- Rb2UBr6 in Fm-3m: DFT (PBEsol) magnetic moment per atom 0.2 μB/atom
- PtTe in P42/m: DFT (PBEsol) ΔHf -0.2 eV per atom